[r2SCAN] Y5NS5 (space group C2/m): mean Y Bader volume = 14.6 Å³, mean N Bader volume = 19.6 Å³, mean S Bader volume = 28.9 Å³
[r2SCAN] Sm3Zn11 (space group Immm, #71): mean Sm Bader volume = 19.1 Å³, mean Zn Bader volume = 17.6 Å³
[r2SCAN] ordered YPd2In0.5Ga1.5 (space group P-4m2, #115): mean Y Bader volume = 16.2 Å³, mean Pd Bader volume = 22.0 Å³, mean In Bader volume = 19.5 Å³, mean Ga Bader volume = 16.5 Å³
[r2SCAN] ThRh2Si2 (space group I4/mmm): mean Th Bader volume = 20.6 Å³, mean Rh Bader volume = 18.1 Å³, mean Si Bader volume = 14.2 Å³
[r2SCAN] Y2CoIrGa4 (space group Amm2, #38): mean Y Bader volume = 15.3 Å³, mean Co Bader volume = 16.5 Å³, mean Ir Bader volume = 24.2 Å³, mean Ga Bader volume = 17.8 Å³
[r²SCAN+U+rVV10] MoI3 (space group P6_3/mcm, #193): mean Mo Bader volume = 16.6 Å³, mean I Bader volume = 44.4 Å³
[r2SCAN] BaCuGa3 (space group Cmcm): mean Ba Bader volume = 25.3 Å³, mean Cu Bader volume = 18.6 Å³, mean Ga Bader volume = 20.8 Å³
[r²SCAN+rVV10] SrBi3 (space group Immm, #71): mean Sr Bader volume = 20.5 Å³, mean Bi Bader volume = 36.2 Å³
[r2SCAN] Y4Co3Al16 (space group P4/mmm, #123): mean Y Bader volume = 15.4 Å³, mean Co Bader volume = 29.3 Å³, mean Al Bader volume = 15.6 Å³
[r²SCAN+rVV10] NaSeO2 (space group P2/c, #13): mean Na Bader volume = 8.4 Å³, mean Se Bader volume = 18.9 Å³, mean O Bader volume = 16.8 Å³
[r2SCAN] Sc4PtAl3 (space group P4/mmm, #123): mean Sc Bader volume = 11.9 Å³, mean Pt Bader volume = 27.7 Å³, mean Al Bader volume = 25.1 Å³
[r2SCAN] Ca2MgAu4Al3 (space group P-4m2, #115): mean Ca Bader volume = 14.6 Å³, mean Mg Bader volume = 6.5 Å³, mean Au Bader volume = 35.2 Å³, mean Al Bader volume = 10.1 Å³
[r2SCAN] Ca3InSn2 (space group P4/mmm, #123): mean Ca Bader volume = 15.3 Å³, mean In Bader volume = 39.2 Å³, mean Sn Bader volume = 42.6 Å³
[r2SCAN] Na2Rh2GeS6 (space group C2/m, #12): mean Na Bader volume = 9.5 Å³, mean Rh Bader volume = 13.9 Å³, mean Ge Bader volume = 11.2 Å³, mean S Bader volume = 25.6 Å³
[r2SCAN] Bi2ScGaO6 (space group P2_1/c, #14): mean Bi Bader volume = 16.8 Å³, mean Sc Bader volume = 8.1 Å³, mean Ga Bader volume = 7.0 Å³, mean O Bader volume = 12.4 Å³
[r2SCAN] ordered CuTe0.5S0.5 (space group P-4m2, #115): mean Cu Bader volume = 14.2 Å³, mean Te Bader volume = 31.4 Å³, mean S Bader volume = 22.8 Å³
[r²SCAN+U] MgFe3(PO4)3 (space group P1, #1): mean Mg Bader volume = 5.1 Å³, mean Fe Bader volume = 11.6 Å³, mean P Bader volume = 2.8 Å³, mean O Bader volume = 17.3 Å³
[r2SCAN] Mg2Zn5Ga4 (space group Immm, #71): mean Mg Bader volume = 8.0 Å³, mean Zn Bader volume = 19.0 Å³, mean Ga Bader volume = 20.6 Å³
[r2SCAN] Sc4PS3 (space group Pm-3m, #221): mean Sc Bader volume = 10.6 Å³, mean P Bader volume = 26.9 Å³, mean S Bader volume = 24.6 Å³
[r2SCAN] Ti3Mo2Ga (space group Cmmm, #65): mean Ti Bader volume = 10.7 Å³, mean Mo Bader volume = 21.1 Å³, mean Ga Bader volume = 20.2 Å³
[r²SCAN+rVV10] SrCaSnCl6 (space group P4_2nm, #102): mean Sr Bader volume = 19.0 Å³, mean Ca Bader volume = 13.3 Å³, mean Sn Bader volume = 22.6 Å³, mean Cl Bader volume = 36.5 Å³
[r²SCAN+rVV10] NbOF3 (space group Cmcm): mean Nb Bader volume = 8.8 Å³, mean O Bader volume = 14.1 Å³, mean F Bader volume = 13.7 Å³
[r²SCAN+rVV10] Te3SeO8 (space group P-1): mean Te Bader volume = 15.8 Å³, mean Se Bader volume = 16.6 Å³, mean O Bader volume = 13.9 Å³
[r2SCAN] VNi6Ir2 (space group C2/m, #12): mean V Bader volume = 8.6 Å³, mean Ni Bader volume = 10.6 Å³, mean Ir Bader volume = 16.4 Å³
[r²SCAN+rVV10] RbKPbS2 (space group C2/m, #12): mean Rb Bader volume = 29.7 Å³, mean K Bader volume = 22.8 Å³, mean Pb Bader volume = 32.8 Å³, mean S Bader volume = 40.2 Å³
[r2SCAN] Ag2Au7Zn2 (space group P-1, #2): mean Ag Bader volume = 15.7 Å³, mean Au Bader volume = 19.3 Å³, mean Zn Bader volume = 12.2 Å³
[r²SCAN+U+rVV10] CsRb2CoCl5 (space group I4/mcm, #140): mean Cs Bader volume = 37.3 Å³, mean Rb Bader volume = 26.9 Å³, mean Co Bader volume = 12.8 Å³, mean Cl Bader volume = 33.9 Å³
[r2SCAN] ZrRuGa5 (space group P4/mmm, #123): mean Zr Bader volume = 14.9 Å³, mean Ru Bader volume = 18.9 Å³, mean Ga Bader volume = 16.9 Å³
[r²SCAN+U] Li4MnV3O8 (space group C2/m, #12): mean Li Bader volume = 2.9 Å³, mean Mn Bader volume = 7.6 Å³, mean V Bader volume = 7.7 Å³, mean O Bader volume = 12.7 Å³
[r2SCAN] CaMg3Ir (space group P21/m): mean Ca Bader volume = 14.9 Å³, mean Mg Bader volume = 16.5 Å³, mean Ir Bader volume = 49.0 Å³
[r2SCAN] Mg2In12Sn5 (space group C2/m, #12): mean Mg Bader volume = 8.3 Å³, mean In Bader volume = 28.5 Å³, mean Sn Bader volume = 30.9 Å³
[r²SCAN+rVV10] Cs2Nd2US6 (space group C2/m): mean Cs Bader volume = 38.1 Å³, mean Nd Bader volume = 19.3 Å³, mean U Bader volume = 19.8 Å³, mean S Bader volume = 34.4 Å³